GaZnYO4 in P4/nbm, No. 125
functional: r²SCAN
calculated band gap Eg: 3.57 eV

Cr3CAs in Cmcm, No. 63, spin polarisation off
functional: r²SCAN
formation energy from the elements: 0.09 eV atom⁻¹

Mg2P2O6·10H2O in P-1
functional: r2SCAN+rVV10
theoretical density: 1.82 g/cm³
E_hull (compound itself excluded from the hull): 39 meV/atom
cohesive energy Ec: 4.05 eV atom⁻¹

Ti3P-type Nb3Si
functional: r²SCAN
net magnetic moment μ: 0.00 μB per atom

Ag2InSbO6 in Imma
functional: r2SCAN+rVV10
volume: 12.8 Å³/atom

FeSiAsTe in P1, No. 1
functional: r²SCAN
maximum local magnetic moment: 2.86 μB
magnetisation μ0M: 0.00 T
magnitude of the spin polarization at the Fermi level: 0.00 %
energy by which FM order is favored over the best competing order: -37 meV per magnetic atom

Fe2Ni2BaN4 in Cmmm, No. 65
functional: r²SCAN
formation energy from the elements: -0.12 eV atom⁻¹

MnScSi in P4/nmm, No. 129
functional: r²SCAN
volume: 16.7 Å³/atom

Mn2GeTaSe6 in P-1
functional: r2SCAN+rVV10
remark: the magnetic order is undecided
net magnetic moment μ: 0.01 μB per atom

Bi2SrRaFr2 in Pmc2_1, No. 26
functional: r2SCAN+rVV10
theoretical density: 6.58 g/cm³

GaNi6Co in R-3m, No. 166, double counting: fixed, bands: pbesol, kelvin: 600
functional: PBEsol+DMFT at 600 K with a fixed double counting
DMFT magnetic-ion character of the band-edge states (lesser of the two edge values, 0 if there is no gap or a broad band defines it): 0.00 %

VSnO3F in P2_1, No. 4
functional: r2SCAN+rVV10
theoretical density: 5.75 g/cm³
E_hull (compound itself excluded from the hull): 26 meV/atom
cohesive energy Ec: 5.43 eV atom⁻¹
DOS(EF): 0.08 per eV per atom

CoCu2SbO5 in P-1, No. 2
functional: r2SCAN+U+rVV10
net magnetic moment μ: 0.11 μB per atom

ZrMg3O5 in P-1, No. 2
functional: r²SCAN
theoretical density: 4.21 g/cm³
E_hull (compound itself excluded from the hull): 62 meV/atom
cohesive energy Ec: 5.95 eV atom⁻¹

IrTh3O4H4 in P4/mmm, No. 123
functional: r2SCAN+rVV10
theoretical density: 11.01 g/cm³
E_hull (compound itself excluded from the hull): 107 meV/atom
cohesive energy Ec: 6.24 eV atom⁻¹
DOS(EF): 0.15 per eV per atom

MgPtSn2 in P-3m1
functional: r²SCAN
net magnetic moment μ: 0.00 μB per atom